Calculated properties

DFT (r2SCAN) run on rhombohedral NaTaN2 in R-3m, -1.6% biaxial strain in the (11-20) plane finished: hole effective mass (harmonic mean over directions) = 0.361 m0, strain energy = 7.026 meV per atom, ⟨σ_∥⟩ (tension positive) = -5.925 GPa
r²SCAN+D3(BJ) run on tetragonal KNaTe in P4/nmm finished: hole effective mass (harmonic mean over directions) = 0.794 m0, Voigt–Reuss–Hill shear modulus = 10.66 GPa, modulus of elasticity (Hill average) = 27.08 GPa, elastic stiffness coefficient c11 = 36.83 GPa, elastic stiffness coefficient c12 = 6.82 GPa
DFT (r2SCAN) run on trigonal ScAlP2 in P3m1 finished: hole effective mass (harmonic mean over directions) = 2.118 m0
DFT (r2SCAN) run on rhombohedral lithium azide (LiN3) in R-3m (remark: doubtful) finished: hole effective mass (harmonic mean over directions) = 2.017 m0
GFN1-xTB (tight binding) run on 3C-carborundum in F-43m, -2.4% uniaxial strain along [110] (remark: doubtful) finished: hole effective mass (harmonic mean over directions) = 0.750 m0 [measured: unstrained SiC (3C, F-43m): hole mass = 0.45 m_e]
RPBE run on A-type yttrium(III) oxide (remark: doubtful) finished: hole effective mass (harmonic mean over directions) = 0.901 m0
DFT (PBEsol) run on trigonal AlBNP in P3m1, -0.5% uniaxial strain along [11-20] finished: hole effective mass (harmonic mean over directions) = 0.393 m0, Voigt–Reuss–Hill shear modulus = 115.5 GPa, modulus of elasticity (Hill average) = 283.5 GPa, strain energy = 0.315 meV per atom, axial stress under uniaxial loading (tensile positive) = -1.738 GPa
DFT (PBEsol) run on rhombohedral indium(III) fluoride (InF3) in R-3c (remark: doubtful) finished: hole effective mass (harmonic mean over directions) = 3.099 m0
DFT (PBEsol) run on calcite-type magnesium carbonate, +0.5% biaxial strain in the (0001) plane finished: hole effective mass (harmonic mean over directions) = 3.262 m0, strain energy = 0.308 meV per atom, ⟨σ_∥⟩ (tension positive) = 1.393 GPa
PBEsol+D3(BJ) run on rhombohedral sodium indate (NaInO2) in R-3m (remark: doubtful) finished: hole effective mass (harmonic mean over directions) = 1.402 m0
DFT (r2SCAN) run on rhombohedral NaNCO in R3m, at 7.5 GPa finished: hole effective mass (harmonic mean over directions) = 1.874 m0
revTPSS run on Ga2AlP2N in I-4m2 finished: hole effective mass (harmonic mean over directions) = 0.272 m0
WC run on cubic indium(III) phosphide in F-43m, at 2 GPa finished: hole effective mass (harmonic mean over directions) = 0.130 m0 [measured: InP (F-43m) at ambient pressure: hole mass = 0.4 m_e (298 K)]
DFT (r2SCAN) run on zinc-blende AlAs in F-43m, +1.6% biaxial strain in the (111) plane finished: hole effective mass (harmonic mean over directions) = 0.262 m0, strain energy = 6.146 meV per atom, ⟨σ_∥⟩ (tension positive) = 2.635 GPa
revPBE run on tetragonal ordered In0.5Sc0.5N in P-4m2 finished: hole effective mass (harmonic mean over directions) = 1.186 m0, Voigt–Reuss–Hill shear modulus = 43.00 GPa, modulus of elasticity (Hill average) = 115.3 GPa, elastic stiffness coefficient c11 = 203.3 GPa, elastic stiffness coefficient c12 = 59.28 GPa
DFT (r2SCAN) run on tetragonal potassium tetrabromoplatinate (K2PtBr4) in P4/mmm, +1% biaxial strain in the (001) plane (remark: doubtful) finished: hole effective mass (harmonic mean over directions) = 3.749 m0
MS2 run on zinc-blende gallium(III) antimonide in F-43m, at 1 GPa finished: hole effective mass (harmonic mean over directions) = 0.075 m0 [measured: GaSb (F-43m) at ambient pressure: hole mass = 0.39 m_e (weighted average)]
WC run on tetragonal ordered AlAs0.5Sb0.5 in P-4m2, at 3 GPa finished: hole effective mass (harmonic mean over directions) = 0.202 m0
DFT (LDA) run on YLu3Ni4Sb4 in P-43m (remark: doubtful: the gap is so narrow that the bands may be inverted) finished: hole effective mass (harmonic mean over directions) = 0.253 m0
GLLB-SC run on cubic disodium sulfide (remark: doubtful) finished: hole effective mass (harmonic mean over directions) = 1.385 m0
PW91+SOC run on NaNbN2 in R-3m (remark: doubtful) finished: hole effective mass (harmonic mean over directions) = 0.321 m0
DFT (PBEsol) run on cubic In3BP4 in P-43m (remark: doubtful) finished: hole effective mass (harmonic mean over directions) = 0.466 m0
DFT (LDA) run on cubic ordered Mg0.75Hg0.25Se in P-43m finished: hole effective mass (harmonic mean over directions) = 0.349 m0
DFT (PBE) run on rutile stannic oxide finished: hole effective mass (harmonic mean over directions) = 1.514 m0